Computed values

compound & functional & equilibrium charge state at midgap [e] \\
\hline
CO on S's site in free-standing monolayer 2H-MoS2 & r2SCAN+rVV10 & 0.00 \\